Calculated properties

A surface Mo atom (bonded to 2 O and 10 Mo, and to Cl of the adsorbate; 1.1 Å below the adsorbate-free surface's top heavy atom; one of 2 alike) beside reacted MoCl5 (split into Cl4Mo (on Mo and O) and Cl (on Mo)) on Mo(110)-(2×1) with 0.5 ML of O in threefold hollow sites (adsorbed at an areal density of 0.89/nm²) was studied in PBEsol ΔSCF on r²SCAN+rVV10 geometries (remark: its lab check passed, but had no case like this; other products may be lower), where its binding energy of the Mo 3d5/2 photoemission line (zero at the Fermi level, calibrated using one measured line) equals 228.20 eV and its Mo 3d5/2 core-level shift with respect to the substrate line equals 0.30 eV.